Ru(CH3CH) adsorbed on the Ru(10-15) surface by rev-vdW-DF2 → total net Bader charge summed over the adsorbate atoms -0.25 e, change in work function due to adsorption of one adsorbate per 1.35 nm² -0.30 eV, maximum harmonic vibrational wavenumber of the adsorbate 2998 1/cm